tetragonal silicon disulfide, neutral vacancy on the Si sublattice
functional: r2SCAN+rVV10
total magnetic moment difference (cell with one vacancy minus perfect cell): 0.00 Bohr magnetons

CuNbO<sub>3</sub>F (P-1, #2), double counting: following, kelvin: 600
functional: r2SCAN+DMFT at 600 K, paramagnetic
maximum persistent local magnetic moment along one axis in the paramagnetic state (DMFT): 0.86 Bohr magnetons
largest DMFT instantaneous local moment m<sub>inst</sub> along the spin quantisation axis: 0.94 Bohr magnetons

calcium azide (Ca(N<sub>3</sub>)<sub>2</sub>) (Fddd, #70)
functional: HSE06 with spin-orbit coupling where it matters, at 300 K
hole density-of-states effective mass (HSE06): 7.75 m₀

ordered V<sub>3</sub>Ge<sub>0.5</sub>Si<sub>0.5</sub>(201) (Pm-3, #200)
functional: PBEsol
surface formation energy: 2.7 J m⁻²

β-gallium oxide, Ga-site Cu
functional: the study of a defect (r2SCAN, against HSE06's band edges)
formation energy of the defect with the Fermi level at mid-gap, under growth conditions that favour it: 1.00 eV

Ag2HgSnTe2Se2 (#5), neutral vacancy on the Se sublattice (V(Se)), Se-rich growth conditions
functional: r2SCAN+rVV10
formation energy: 1.4 eV

TaWB<sub>2</sub>(111) (Amm2, #38)
functional: the study of adsorption in HSE06 (starting from r2SCAN's structures)
HSE06 ΔE<sub>ads</sub>(O): -0.953 eV

PuInBi2 (P4/mmm)
functional: r²SCAN
incompressibility: 53 GPa

AgPtAsS<sub>2</sub> (Cmc2<sub>1</sub>, #36)
functional: r²SCAN
clamped-ion permittivity ε<sub>∞</sub> computed with the r2SCAN functional: 15.90

Ca<sub>8</sub>Y<sub>7</sub>Bi<sub>8</sub>SnSe<sub>32</sub> (C2/m, #12)
functional: HSEsol
remark: the magnetic order is undecided
maximum magnetic moment on an individual atom: 0.18 Bohr magnetons
magnetisation μ<sub>0M</sub>: 0.01 T

BaSn<sub>2</sub>O<sub>5</sub> (Cmce, #64)
functional: HSE06
ΔE<sub>f</sub>: -1.9 eV per atom

CdGaAl<sub>3</sub>Sb<sub>4</sub>Se (R3m, #160), neutral vacancy on the Se sublattice, selenium-rich environment
functional: r2SCAN+rVV10
formation energy: 3.0 eV

ThRh<sub>3</sub>Zn<sub>2</sub> (P-3m1, #164)
functional: r²SCAN
V/N: 16 Å³ per atom

Ni<sub>5</sub>B<sub>2</sub>(20-1) (C2/c, #15), spin-restricted
functional: r²SCAN
surface formation energy: 2.6 J m⁻²

bcc molybdenum
functional: LDA
incompressibility: 295 GPa
experimental value: bulk modulus 267 GPa

HoHfGe (P4/nmm)
functional: r²SCAN
G: 53 GPa
Young's modulus: 134 GPa

rutile-type cobalt(II) fluoride
functional: r²SCAN
net magnetization: 0.0 μ_B/atom

cadmium germanium phosphide chalcopyrite
functional: r2SCAN+rVV10
mass density: 4.62 g/cc
energy above the lowest-energy combination of other phases: -24 meV per atom
E<sub>coh</sub>: 3.28 eV per atom
experimental value: density 4.48 g/cm³ (chalcopyrite)

defect chalcopyrite cadmium thioaluminate
functional: HSE06
calculated bandgap: 3.9 eV
experimental value: band gap 4.2 eV (tetragonal, approximate)

Fe3Pt7 (C2/m), (11-1) surface
functional: r²SCAN
electron work function: 5.2 eV

TaNb (Cmmm)
functional: r²SCAN
incompressibility: 189 GPa

YMo<sub>16</sub>O<sub>44</sub> (R-3, #148)
functional: r²SCAN
remark: the magnetic order is undecided
net magnetization: 0.0 μ_B/atom

Ir<sub>2</sub>MnGa (Fm-3m, #225)
functional: r²SCAN
incompressibility: 238 GPa

Mn<sub>3</sub>GaC(100) (Pm-3m, #221)
functional: r²SCAN
remark: on the MnGa side of (100), N next to Ga and Mn, H to Mn
final-state energy for NH<sub>3</sub> dissociation onto adjacent sites (r2SCAN): -0.22 eV

Fe<sub>2</sub>Ge<sub>3</sub>O<sub>8</sub> (P4<sub>3</sub>2<sub>1</sub>2, #96)
functional: r2SCAN+U
mass density: 5.30 g/cc
energy above the lowest-energy combination of other phases: 35 meV per atom

Ag2CuSbTe4 (I-42m), (110) surface
functional: r2SCAN+rVV10
surface formation energy: 0.4 J m⁻²

thulium aluminum garnet (Tm<sub>3</sub>Al<sub>5</sub>O<sub>12</sub>)
functional: HSE06
remark: 4f levels left out
calculated minimum direct energy gap: 6.57 eV

MgGe<sub>2</sub>O<sub>5</sub> (P-1, #2)
functional: r2SCAN+rVV10
ΔE<sub>f</sub>: -2.2 eV per atom

La<sub>3</sub>BeInS<sub>7</sub> (P6<sub>3</sub>, #173)
functional: r²SCAN
V/N: 23 Å³ per atom

Sc16O15 (R-3m), (10-11) surface
functional: r²SCAN
surface formation energy: 1.3 J m⁻²

AgSbTe (C2/m, #12)
functional: r2SCAN+rVV10
mass density: 7.10 g/cc
energy above the lowest-energy combination of other phases: 50 meV per atom
E<sub>coh</sub>: 2.85 eV per atom
DOS at E<sub>F</sub>: 0.21 per eV per atom

Ti<sub>2</sub>FePd<sub>9</sub> (P4/mmm, #123)
functional: r²SCAN
net magnetization: 0.0 μ_B/atom